Crystal; Symmetry; Case; Functional; Remark; Result
wz-GaN:Mg,Ta with 25% Mg and 12.5% Ta as percentages of all cation sites; -; stress-free, Ga30Mg12Ta6N48 SQS supercell, one configuration; DFT-PBEsol; not checked against measurements; "a-axis lattice parameter 3.265 Å; c-axis lattice constant 5.228 Å"
Zr5AgIn3; P63/mcm; -; DFT-r2SCAN; -; "a-axis length 8.760 Å; c lattice constant 5.950 Å"
calcium and tantalum co-doped zinc blende GaN, 33.3 at.% Ca and 16.7 at.% Ta on the cation sublattice; -; stress-free, Ga24Ca16Ta8N48 SQS supercell, one configuration; DFT (LDA); not checked against measurements; a-axis lattice parameter 4.745 Å
O-doped wurtzite Al0.75Sc0.25N with O on 6.25% of anion sites and charge-compensating vacancies on 2.08% of cation sites; -; (0001) film, in-plane biaxial strain +1%, a single quasi-random Al35Sc12N45O3 configuration; DFT-r2SCAN; not checked against measurements; "a-axis lattice parameter 3.257 Å; c-axis lattice constant 4.964 Å"